Calculated properties

| Compound | Space group | Theory | Computed band-gap energy [eV] |
|---|---|---|---|
| ordered In0.25Ga0.75Te0.5Se0.5 | P1 | DFT (LDA) | 0.31 |